## PSG with a cation fraction P/(P + Si) of 1/9 (model Si32P4O74), reaction P=O + HF → P(F)-OH of one molecule with one P=O bond, at one 1.45 Å bond picked as typical, with the attacked P bonded to O at 1.45, O at 1.55, O at 1.55 and O at 1.59 Å, and the double bond's O to 1 P, at the transition state
r²SCAN+rVV10 results
remark: the glass is a bond-switching model
attacked-P Bader charge: 3.79 e
net charge of the double-bond O atom (Bader partitioning): -1.45 e
partial charge (Bader) on the molecule's F: -0.79 e
AIM charge on the hydrogen atom being transferred: 0.70 e

## wurtzite GaN co-doped with Be (4.17% of cation sites) and Sn (4.17% of cation sites), stress-free, Ga44Be2Sn2N48 SQS supercell, one configuration, monodomain
r²SCAN+rVV10 results
remark: not checked against measurements
stiffness coefficient C11: 358 GPa
stiffness coefficient C12: 133 GPa
stiffness coefficient C13: 97 GPa
stiffness coefficient C33: 395 GPa
stiffness coefficient C44: 95 GPa

## hafnium zirconate (Pc), O_{i}, polar orthorhombic phase, Hf and Zr in alternate (001) planes, charge +1, spin 1/2, about C1 symmetry, nucleus: O with 2 Zr at 2.04 to 2.21 Å and 1 Hf at 2.14 Å, 2.45 Å from the atom with the most spin
HSE06 results
remark: this charge is never the stable one
¹⁷O hyperfine coupling (A_xx + A_yy + A_zz)/3: -4.35 MHz
anisotropic part b of the ¹⁷O hyperfine interaction (A∥ = a_iso + 2b): -6.55 MHz
¹⁷O C_Q: 1.39 MHz
η_Q: 0.81
net spin within the atom's Voronoi cell: 0.036 electrons
integrated s spin density inside the atomic PAW sphere: 0.001 electrons

## amorphous HfO2 with 6.7 OH/nm², reaction [C6H5N]H* + Hf(NEtMe)4 → [C6H5N]Hf(NEtMe)3* + HNEtMe (Hf(NEtMe)4 = tetrakis(ethylmethylamido)hafnium) at a full inhibitor layer of aniline (bound by aniline + OH* → C6H6N* + H2O; 4.2 per nm²), less one molecule per cell,, supercell area of 1.19 nm²
HSE06-D3(BJ)//r²SCAN+rVV10 results
remark: not checked against measurements; crowded by its periodic images; one patch of a glass that a learned potential made
E_a from the adsorbed state: 1.16 eV